| crystal | space group | system | functional | remark | result |
|---|---|---|---|---|---|
| a shorted capacitor of polar (Pca21) Hf0.5Zr0.5O2 (001) between Ta-ended TaN(111) electrodes | - | 8 cation planes thick, ordered alloy, rock-salt TaN strained to fit the film, abrupt single-domain model, polarization counted from cubic fluorite, with 1/2 O added and 1/2 H added for each outermost cation at its top interface, polarized toward the top interface, planes counted from the interface that the polarization points away from | r2SCAN+rVV10 | not checked against measurements; an electrode reconstructed | out-of-plane polar offset Δz(cation–anion) at cation plane 8 0.33 angstrom |
| bare WO3(001) slab of the monoclinic polymorph | - | reaction HfCl4 → HfCl3* + Cl* (dissociative adsorption), lateral cell area of 1.08 nm² | transition-state theory on HSE06-D3(BJ)//r2SCAN+rVV10 | r2SCAN+rVV10 missed its lab check on barriers; the saddle may be that of another motion; this method's largest rise lies between other states | base-10 logarithm of the rate constant (s⁻¹) at 100 °C, with the adsorbed state as the initial state 6.2; base-10 logarithm of the rate constant (s⁻¹) at 200 °C, with the adsorbed state as the initial state 7.4; base-10 logarithm of the rate constant (s⁻¹) at 300 °C, with the adsorbed state as the initial state 8.3; base-10 logarithm of the rate constant (s⁻¹) at 400 °C, with the adsorbed state as the initial state 8.8 |
| 4H-SiC | P63mc, hexagonal | P_C-Ga_Si, 4H polytype, charge 0, on the C site with 4 Si at 1.89 Å and the Si site with 4 C at 1.89 to 1.90 Å, atom: Ga with 3 C at 1.96 to 1.97 Å and 1 P at 2.20 Å, part of the defect | r2SCAN ΔSCF | such values missed their lab check, which had only other elements | Ga 2p core-level shift with respect to Ga_Si in the -1 charge state 0.59 eV; initial-state contribution to the Ga 2p core-level shift relative to substitutional Ga on the Si site in charge state -1 0.73 eV; final-state contribution to the Ga 2p core-level shift relative to Ga on the Si site in charge state -1 -0.14 eV |
| cubic Y2O3 | - | point defect Ti_Y, Y site, CN = 6 (O), d_avg = 2.28 Å, M = 0 μB (q = +1), 1 μB (q = 0) | DD-r2SCAN | the host also self-traps holes; such values missed their lab check | vertical photoluminescence energy for hole capture at charge 0 2.84 eV; vertical hole photoionization energy of the defect in charge state +1 5.49 eV |
| amorphous mixed oxide of indium, gallium and zinc in the atomic proportions 2:1:3 | - | Zn atom (bonded to 4 O; 3.38 Å from the defect) at interstitial H (charge -1; as a hydroxyl; nearest metals Ga at 2.3 Å, Zn at 2.6 Å, Ga at 2.6 Å, In at 2.8 Å and In at 2.8 Å) | r²SCAN | such values missed their lab check; a learned potential made the glass; metals trap two of the electrons, and in HSE06 such forms are almost never as stable as charge +1; includes a lasting rearrangement of the glass | C_Q (e²qQ/h) of ⁶⁷Zn 19.8 MHz; quadrupole asymmetry parameter η 0.59 |
| clean buckled-dimer Ge(100)-p(2×2) | - | reaction SiCl3* → SiCl2* + Cl* (further dissociation; following Si2Cl6 → SiCl3* + SiCl3*; the grafted Si is bonded to one Ge of the surface; SiCl3 = trichlorosilyl), lateral cell area of 1.28 nm² | RPBE//r2SCAN+rVV10 | not checked against measurements; the saddle may be that of another motion | activation energy 1.07 eV; reverse activation barrier Ea(rev) 0.80 eV |
| hexagonal GaN | - | point defect Mo_i, charge +3, spin 3/2, about Cs symmetry, nucleus: Mo with 6 N at 2.04 to 2.45 Å and 5 Ga at 2.44 to 2.69 Å, part of the defect and with the most spin | DD-PBE0 on HSE06 geometries | - | integrated spin magnetization in the atom's Voronoi volume 2.082 electrons |
| amorphous InGaZnO4 of low density (5.24 g/cm³) | - | In atom (neighbours O at 2.06, 2.10, 2.15 and 2.16 Å; nearest metal Zn at 2.91 Å; 1.86 Å from the defect) at an O vacancy with one H 3.8 Å away (charge 0; as H on metal; the missing O was bonded to 1 In and 2 Zn; the metals nearest to the vacant site are Zn at 1.8 Å, In at 1.9 Å, Zn at 2.1 Å, Zn at 2.5 Å and Zn at 3.2 Å) | r²SCAN | a learned potential made the glass; this form is never the stable one in HSE06 | Ns↑ − Ns↓ in the atom's PAW sphere 0.031 electrons; p-electron spin moment of the atom within its PAW sphere 0.035 electrons; d-orbital spin population in the atom's PAW sphere 0.021 electrons |
| amorphous ternary oxide containing gallium and zinc in a mole ratio of 1 to 1 | - | Ga atom (neighbours O at 1.85, 1.89 and 1.93 Å; H at 2.03 Å; nearest metal Zn at 2.95 Å; 1.92 Å from the defect) with the most spin in its sphere at an O vacancy holding one H (charge 0; as H on metal; the missing O was bonded to 3 Ga; nearest metals Ga at 1.9 Å, Ga at 2.0 Å, Ga at 2.4 Å, Zn at 2.9 Å and Zn at 3.4 Å) | LAK on r2SCAN geometries | not checked against measurements; a learned potential made the glass; it may ionize in a larger cell; the isotropic part lacks core polarization; this form is never the stable one in HSE06 | isotropic ⁶⁹Ga hyperfine interaction A_iso 3512 MHz; principal hyperfine parameter Aii(⁶⁹Ga), smallest by absolute value 3451 MHz; ⁶⁹Ga hyperfine tensor eigenvalue of second-largest magnitude 3453 MHz; gallium-69 principal hyperfine parameter A of largest magnitude 3632 MHz |
| bare Ru(0001) | - | surface Ru atom (bonded to 9 Ru, and to 2 C of the adsorbate; 0.1 Å above the adsorbate-free surface's top heavy atom) beside intact adsorbed Pt(MeCp)Me3, coverage 0.99 per nm² | RPBE ΔSCF on r2SCAN+rVV10 geometries | its lab check passed, but had no case like this; partly dissociated, with a bond stretched by over 18%; at best metastable, as a reacted form is lower | Ru 3d5/2 core-level binding energy relative to EF (calibrated against one experimental peak) 279.77 eV; Ru 3d5/2 relative binding energy (substrate line set to zero) -0.23 eV |
| acetylacetone (enol) adsorbed on bare β-Si3N4(10-10) | - | molecular adsorption, coverage 0.76 nm⁻² | r2SCAN+rVV10 | at best metastable, as a reacted form is lower in r2SCAN+rVV10; a bond of the surface opens | shortest C-Si bond length between adsorbate and surface 1.89 angstrom; shortest O-Si bond length between adsorbate and surface 1.64 angstrom; largest change in d(C–O) from the free to the adsorbed molecule 0.138 angstrom; maximum change in C–C bond length upon adsorption 0.136 angstrom; largest change in d(O–H) from the free to the adsorbed molecule -0.071 angstrom |
| bare bixbyite In2O3(111) | - | recoil ejection of In from the surface, T = 0 K, cell area A = 1.78 nm², E_recoil = 15.89 eV, outward and ⊥ surface, In bound to 5 substrate O atoms, height −0.87 Å relative to the topmost atom, single trajectory | r2SCAN molecular dynamics | - | PE gain (t = 10.04 fs) 0.92 eV; PE gain (t = 21.08 fs) 2.53 eV; PE gain (t = 33.02 fs) 4.28 eV; PE gain (t = 44.04 fs) 5.94 eV; PE gain (t = 58.98 fs) 8.07 eV; PE gain (t = 72.82 fs) 8.91 eV |